Computed values

[HSE06+D3(BJ)] C11H15CuCl2N2O2 [P1], at 2 GPa (remark: doubtful): electron effective mass m* = 4.21 m_e
[PBEsol] TaRuCuPt [Pmmm]: formation energy per atom = -0.38 eV/atom